Simulation summary

Q: What does r2SCAN give for an O atom (bonded to 2 Ga and 1 Zn; 3.02 Å from the defect) at an O vacancy holding two H (charge +2; as one H on metal and a hydroxyl; the missing O was bonded to 2 Ga and 1 Zn; nearest metals Ga at 1.8 Å, Zn at 2.2 Å, Ga at 2.9 Å, Zn at 3.1 Å and Ga at 3.2 Å) in Ga-Zn-O in the amorphous phase (Ga:Zn at. ratio 1:1) (remark: not checked against measurements; a learned potential made the glass; without the cell's charged background, about 0.2 eV higher per unit of positive charge; with the core hole its sign may differ)?
A: The O 1s binding energy shift in the initial-state approximation, relative to the O mean in the pristine film is 0.19 eV and the O 1s BE shift (initial state only, same atom, defective minus pristine) is 0.18 eV.